First-principles data

Calculations on n-type carriers in LaTeF [P63/mmc, no. 194] with HSE06 + SOC yield a Seebeck coefficient at 300 K (doping 1e+18 per cm³) of -332 μV/K, a Seebeck coefficient at 300 K (doping 1e+19 per cm³) of -152 μV/K and a Seebeck coefficient at 300 K (doping 1e+20 per cm³) of -42 μV/K.
Calculations on WO2F2 (tungsten dioxydifluoride) [Cmcm, no. 63] (at 600 K) with r2SCAN+rVV10 yield a frequency below which heat is carried (50%) of 110 cm-1 and a frequency below which heat is carried (90%) of 816 cm-1.
Calculations on TmNbO4 (thulium orthoniobate) [C2/c, no. 15] with DFT-r2SCAN yield a rms displacement at 298 K (Tm, a) of 0.065 Å, a rms displacement at 298 K (Tm, b) of 0.064 Å, a rms displacement at 298 K (Tm, c) of 0.066 Å, a rms displacement at 298 K (Nb, a) of 0.061 Å, a rms displacement at 298 K (Nb, b) of 0.067 Å and a rms displacement at 298 K (Nb, c) of 0.057 Å.
With DFT-r2SCAN, we obtain for M'-type erbium orthotantalate a percent change of axes for 1 percent of volume (a) of 0.22, a percent change of axes for 1 percent of volume (b) of 0.57 and a percent change of axes for 1 percent of volume (c) of 0.21.